DFT results

Formula  Space group  Functional  Formation energy per atom [eV per atom]
Sn3S3Se2Te  Cm  r2SCAN+D3(BJ)  -0.43